Computed values

According to rev-vdW-DF2//r2SCAN+rVV10, SiH3Cl adsorbed on amorphous HfO₂ with 6.7 OH/nm² (simulation cell cross-section 1.19 nm²) (remark: not checked against measurements; one patch of a glass that a learned potential made) has an adsorption energy for molecular (undissociated) adsorption, negative if favorable of -0.51 eV.

According to HSE06-D3(BJ)//r2SCAN+rVV10, triisobutylaluminium adsorbed on a full inhibitor layer of (dimethylamino)trimethylsilane (bound by SiMe3(NMe2) + H* → SiC3H9* + C2H7N; 0.7 per nm²) on methylated amorphous SiO₂ as a model for SiOCH, with 2.8 Si–CH₃ nm⁻² and 1.4 OH nm⁻² (simulation cell cross-section 1.45 nm²) (remark: not checked against measurements; one patch of a glass that a learned potential made; the slab may have a lower form) has an adsorption energy for molecular (undissociated) adsorption, negative if favorable of -0.98 eV.

At the r2SCAN+rVV10 level, triisobutylaluminium adsorbed on a full inhibitor layer of aniline (bound by aniline → C6H6N* + ½ H2; 2.7 per nm²), less one molecule per cell, on bare W(110) slab (simulation cell cross-section 1.48 nm²) (remark: not checked against measurements) shows an adsorption energy for molecular (undissociated) adsorption, negative if favorable of -1.88 eV.

According to rev-vdW-DF2//r2SCAN+rVV10, bis(ethylcyclopentadienyl)ruthenium adsorbed on a full inhibitor layer of imidazole (bound by imidazole → C3H3N2* + ½ H2; 3.9 per nm²), less one molecule per cell, on pristine TiN(100) (simulation cell cross-section 1.78 nm²) (remark: not checked against measurements; the inhibitors move aside, over an unknown barrier) has an adsorption energy for molecular (undissociated) adsorption, negative if favorable of -1.19 eV.

According to r2SCAN+rVV10, (1-ethyl-1,4-cyclohexadiene)(ethylbenzene)ruthenium adsorbed on a full inhibitor layer of aniline (bound by aniline → C6H6N* + ½ H2; 5.4 per nm²), less one molecule per cell, on bare Cu(111) slab (simulation cell cross-section 1.48 nm²) (remark: not checked against measurements) has an adsorption energy for molecular (undissociated) adsorption, negative if favorable of -0.71 eV.

At the optB88-vdW//r2SCAN+rVV10 level, bis(cyclopentadienyl)cobalt adsorbed on a full inhibitor layer of butanethiol (bound by BuSH → C4H9S* + ½ H2; 5.7 per nm²), less one molecule per cell, on bare Ru(0001) (1.57 nm² cell) (remark: not checked against measurements) shows an adsorption energy for molecular (undissociated) adsorption, negative if favorable of -0.67 eV.